Simulation summary

Compound	Space group	System	Method	Slab thickness between the outermost non-H nuclei [Å]	Minimum interatomic distance excluding H atoms [Å]
zinc-blende Sn0.5Ge0.5(1 1 0) surface	-	slab thickness 11.0 Å, H-passivated	PBE	8.676	2.661
ordered Si0.5Ge0.5(0 0 1) surface	No. 62	slab thickness 3.4 Å, H-passivated	PBE	1.099	2.367
hexagonal diamond Si(10-10) surface	No. 194	slab thickness 10.0 Å, H-passivated	PBE	7.717	2.354
hexagonal-diamond Ge	P63/mmc	(10-11) surface, 14.0 Å film, hydrogen-capped	PBE	13.77	2.467